Calculated properties

Within PBEsol + Landauer transport, Si at the Σ9 (114)[11̄0] symmetric tilt grain boundary in bcc W (substituting for W, 1.17 solute atoms per nm²) (remark: the same calculation in r2SCAN missed its lab check on pure metals' clean boundaries; may not be converged) is found to have a RA_doped − RA_clean of 0.020 fΩ m², a resistance-area product of 1.24 fΩ m², a mean probability of electron backscattering at the interface of 54.2 % and a Landauer conductance divided by cross-sectional area of 0.4367 ×10¹⁵ S/m².